{"formula": "OH-terminated bixbyite In2O3(111) with a bridging OH density of 3.4 nm⁻²", "case": "surface In atom (bonded to 5 O; 1.5 Å below the adsorbate-free surface's top heavy atom) beside the adsorbed product of the step O-GaEt2* + H2O → O-GaEt(OH)* + C2H6 (earlier: GaEt3 binds at O-H and loses Et as C2H6), coverage = 0.56/nm2", "xc": "PBEsol ΔSCF on r2SCAN+rVV10 geometries", "remark": "its lab check passed, but had no case like this; its calibration, in a metal, may not carry over; the product may have lower forms", "In 3d5/2 BE (vs. E_vac of the adsorbate-free surface, one-point calibration to experiment) [eV]": 448.68}
{"formula": "pristine InP(110)", "case": "surface In atom (bonded to 3 P, and to N of the adsorbate; 0.1 Å below the adsorbate-free surface's top heavy atom) beside the adsorbed product of the step NH3 → NH2* + H* (NH3 dissociates at a bond to H), coverage = 0.68/nm2", "xc": "r2SCAN ΔSCF on r2SCAN+rVV10 geometries", "remark": "its lab check passed, but had no case like this; its calibration, in a metal, may not carry over; the product may have lower forms", "In 3d5/2 BE (vs. E_vac of the adsorbate-free surface, one-point calibration to experiment) [eV]": 448.86}
{"formula": "pristine InAs(110)", "case": "surface In atom (bonded to 3 As, and to C of the adsorbate; 0.1 Å below the adsorbate-free surface's top heavy atom) beside the adsorbed product of the step AlMe3 → AlMe2* + Me*, coverage = 0.64/nm2", "xc": "PBEsol ΔSCF on r2SCAN+rVV10 geometries", "remark": "its lab check passed, but had no case like this; its calibration, in a metal, may not carry over; the product may have lower forms", "In 3d5/2 BE (vs. E_vac of the adsorbate-free surface, one-point calibration to experiment) [eV]": 448.69}
{"formula": "Si0.5Ge0.5(100), with OH on each dimer's Si and H on its Ge, on alternate sides of the row", "case": "In atom (in C2H6In; bonded to 2 C, and to O of the surface) of the adsorbed product of the step O-H* + InMe3 → O-InMe2* + CH4, coverage 0.82 per nm²", "xc": "PBEsol ΔSCF on r2SCAN+rVV10 geometries", "remark": "its lab check passed, but had no case like this; one random arrangement of the alloy; its calibration, in a metal, may not carry over; the product may have lower forms", "In 3d5/2 BE (vs. E_vac of the adsorbate-free surface, one-point calibration to experiment) [eV]": 449.46}